Computed values

zirconium trisulfide [#11] was studied in r2SCAN+rVV10, where its shear modulus equals 26 GPa and its modulus of elasticity equals 65 GPa.
Within MPB, on r2SCAN with the gap of HSE06, Zn2Be3Si5N10 [#7] is found to have a shortest anomalous-dispersion wavelength λ_min of a waveguide of 495 nm.
Within r2SCAN+rVV10, CdZn2(CN2)3 [#22] is found to have a mass density of 3.61 g/cc, an E_hull (compound itself excluded from the hull) of 33 meV per atom and a cohesive energy (E_coh) of 4.80 eV per atom.
MoRe [#221] was studied in r2SCAN, where its cell volume per atom equals 15.2 A^3/atom.
Within r2SCAN, Ti2Nb3Cu2 (110) [#139] is found to have a specific surface energy of 2.07 J m-2.
LaIr3B2 (11-22) [#191] was studied in r2SCAN, where its work function Φ equals 3.56 eV.
lanthanum beryllate (101) [#15] was studied in r2SCAN, where its specific surface energy equals 1.28 J m-2.
OsMo2Te4 [#2] (temperature: 300, grain: 20) was studied in Boltzmann equation in r2SCAN+rVV10, where its average lattice thermal conductivity at 300 K from the Boltzmann transport equation with r2SCAN equals 7.48 W/mK, its worst-direction phonon thermal conductivity kph at 300 K (Boltzmann transport, r2SCAN) equals 7.02 W/mK, its anisotropy factor κ_lat(max)/κ_lat(min) at T = 300 K from the BTE with the r2SCAN meta-GGA equals 1.12, its mean relative phonon linewidth at 300 K (BTE, r2SCAN) equals 0.63 %, its r2SCAN BTE coherent share of κ_lat at 300 K equals 0.62 % and its direction-averaged κL (r2SCAN, phonon BTE, 300 K, grain size 20 nm) equals 1.31 W/mK.